DFT results

According to HSE06, N on O's site next to Sn on Ga's site in InGaZnO4 (P2/m) (Ga and Zn ordered in rows, charge +1, spin 1/2, on the O site with 2 Ga and 2 Zn at a mean 2.03 Å, about C1 symmetry) has a summed spin population Σρ(Ga) of -0.01 electrons, a summed spin population Σρ(In) of 0.00 electrons, a summed spin population Σρ(N) of 0.83 electrons, a summed spin population Σρ(O) of 0.16 electrons, a summed spin population Σρ(Sn) of -0.01 electrons and a summed spin population Σρ(Zn) of 0.02 electrons.
According to HSE06 ΔSCF on r2SCAN geometries, Au on the Ga site (Au_Ga) in hexagonal gallium mononitride (charge -2, atom: Ga with 4 N at 1.87 to 1.98 Å, 3.2 Å from the defect) (remark: such values missed their lab check, which had only other elements) has a Ga 2p core-level shift relative to the perfect crystal of -0.99 eV.
According to PW6B95-D3(BJ)//ωB97X-D3(BJ), gaseous MoOF2 (remark: the singlet is spin-contaminated, so the true gap may be twice this) has a relative energy of the singlet (triplet taken as zero) of 25.1 kJ mol⁻¹.
At the rev-vdW-DF2 level, the conversion of surface-bound RhCl(PF3)2 and AlH2 into surface-bound Rh(PF3)2 and AlH2Cl on Rh(111) shows a Rh-Cl bond length in the transition state (breaking bond) of 2.67 Å, a TS Cl···Al distance (bond formation) of 2.75 Å, a rigid-slab imaginary frequency at the first-order saddle point, given as a positive number of 68 1/cm, a net QTAIM charge on the adsorbate in the transition state of 0.58 e and an E_ZPE(TS) − E_ZPE(IS) of -0.01 eV.
At the rev-vdW-DF2 level, the reaction Ni(dmap)2* → Ni(CH3N(CH3)CH2C(CH3)O)(dmap)* + H* on Al/Ni-terminated NiAl(110) (dmap: 1-dimethylamino-2-propoxide) (remark: this method missed its lab check) shows an activation barrier relative to the adsorbed reactant of 1.31 eV and an energy of the activated complex relative to the reactant in the gas phase of -0.71 eV.
According to r2SCAN-D4/SMD//B3LYP-D4, breaking of the Si–O bond in the SiO2 model compound Si(OH)3-OSi(OH)3 by HF combined with HCl under aqueous conditions (3 extra explicit H2O, [preassociated etchant] = 1 M, associative mechanism) (remark: this method missed its lab check) has a relative Gibbs energy of the pre-reactive complex (25 °C, separated reactants as zero) of 5.5 kJ mol⁻¹, a free energy of TS1 (Si–F formation with H transfer) relative to the isolated reactants at 25 °C of 42.8 kJ mol⁻¹, a Gibbs free energy at 25 °C of adduct intermediate Int1 referenced to the infinitely separated reactants of 22.0 kJ mol⁻¹, a Gibbs free energy of the second intermediate (adduct) relative to the separated reactants at 25 °C of 16.7 kJ mol⁻¹, a Gibbs free energy of TS3 (Si-O bond cleavage) relative to the separated reactants at 25 °C of 23.8 kJ mol⁻¹ and a Gibbs energy ΔG of the post-reactive complex relative to the reactants at infinite separation (25 °C) of -4.5 kJ mol⁻¹.
According to r2SCAN+rVV10, 1,2,4-triazole adsorbed on Ru(0001), with a full layer of H in fcc hollows (molecularly adsorbed at 0.99 per nm²) has a slab deformation energy of 0.26 eV, an energy cost of distorting the adsorbate from its free geometry to its adsorbed geometry of 0.02 eV, an interaction energy (E_int) of the distorted fragments, adsorbate and surface of -0.74 eV and a non-local van der Waals contribution to the adsorption energy of -0.34 eV.
At the ωB97X-D3(BJ) level, the pre-reaction complex of the gas-phase addition MoO2F2 + N2H4 → MoO(NH2NH)(OH)F2 (singlet state) shows a ΔS(298 K, 1 bar) relative to separated reactants of -164.0 J/(mol K) and a Hirshfeld charge of the first reactant fragment of -0.28 e.